r²SCAN+rVV10 gives monoclinic Re3WO12 (Pm, no. 6) (constrained to the WMo3O12 lattice) (remark: doubtful) a density of states N(E) averaged over approximately E_F ± 0.4 eV of 0.287 states/eV per atom.